Simulation summary

KNaSr2Cl6 in R3 was studied in DFT-PBEsol, where its theoretical smallest direct gap equals 5.288 eV.

NbSTi in P4/nmm was studied in PET-OMAD-S (machine-learned potential) (remark: doubtful: it includes the strain energy of another functional's geometry), where its formation energy equals -1.0 eV/atom.

AlCrF6 in P4/mmm (ordered P4/mmm structure with 67% unlike-atom pairs) was studied in HISS, where its theoretical band gap equals 6.1 eV.

Within hybrid DFT (HSE06), GaGe2Ru3 in P-6m2 is found to have a density of states within about 0.4 eV of the Fermi level of 0.687 states/eV per atom.

Within hybrid DFT (HSE06), BiTlSeTe in P-6m2 is found to have a density of 7.883 g/cm³, a mean distance to the nearest neighbour of 3.111 Å, a lattice constant a of 4.373 Å, a lattice constant c of 15.77 Å and a mean distance from the Bi site to its 6 nearest neighbours of 3.047 Å.

Within SevenNet-l3i5 (machine-learned potential), CaTiP2O8 in C2/m (+1.2% biaxial strain in the (100) plane) is found to have an energy relative to the unstrained cell of 1.921 meV/atom and a mean in-plane stress, positive in tension of 1.969 GPa.

CrSi in P2_13 was studied in vdW-DF (remark: doubtful: the average over energy may be far from the value at the Fermi level itself, and can even change the other way), where its density of states within about 0.2 eV of the Fermi level equals 1.043 states/eV per atom.

AlAs3BIn in P3m1 (ordered P3m1 structure with 50% unlike-atom pairs) was studied in DFT (r2SCAN) (remark: doubtful: the gap is so narrow that the bands may be crossed or inverted), where its theoretical band gap equals 0.1 eV.

AsS3Tl3 in R3m (-0.8% isotropic strain within the (0001) plane) was studied in LAK, where its energy relative to the unstrained cell equals 0.368 meV/atom and its mean in-plane stress, positive in tension equals -0.192 GPa.

Hf2SnSSe5 in P3m1 (+2% biaxial strain in the (0001) plane) was studied in r²SCAN+rVV10, where its electron effective mass equals 0.47 m_e.

Ti2In3 in P4/m was studied in MACE-MPA-0 (machine-learned potential), where its elastic constant C44 equals 58.15 GPa, its Poisson's ratio (Hill average) equals 0.290, its longitudinal speed of sound in a polycrystal equals 4.439 km/s, its transverse speed of sound in a polycrystal equals 2.412 km/s and its elastic Debye temperature equals 295.6 K.

Within MS1, B3Ta3W in R3m (uniaxially strained by +2.25% along [0001], zero transverse strain) is found to have a density of states within about 0.2 eV of the Fermi level of 0.419 states/eV per atom.

Within DFT (r2SCAN), Pt2Ge3Si in Aem2 (on the lattice of Ni2Ge3Si) is found to have a density of states within about 0.4 eV of the Fermi level of 0.243 states/eV per atom.

Within DFT-PBEsol, Co3Pt2Al3 in R-3m is found to have a magnetic moment of 0.5 μB/atom.

C22H12N2O2S in P-1 was studied in HSE06+D3(BJ) (remark: doubtful), where its electron effective mass equals 4.88 m_e.

LaNaO6Si2 in P4/mmm was studied in DFT (r2SCAN), where its formation energy equals -3.0 eV/atom.